DFT results

At the HSE06 level, Mg1 Pt9 Zr2 in P4/mmm, tetragonal shows a DOS near E_F (about ±0.4 eV) of 0.427 states/eV per atom.

At the vdW-DF-cx level, Ca1 Cd1 Cu4 O6 in Pmm2, orthorhombic (biaxial ε_∥ = +0.5%, (001) plane) shows a DOS near E_F (about ±0.4 eV) of 0.295 states/eV per atom.

According to LDA, Pd12In3Sn in P4/mmm (on the lattice of Ag12In3Sn) has a DOS near E_F (about ±0.4 eV) of 0.874 states/eV per atom.

According to vdW-DF3-opt1, Cu4 Ge2 Ni5 Sb1 in P3m1, trigonal (remark: doubtful: the cells may differ in a second way, such as a distortion that only some of them made, so their differences needn't come from the stated change) has a DOS near E_F (about ±0.4 eV) of 0.490 states/eV per atom.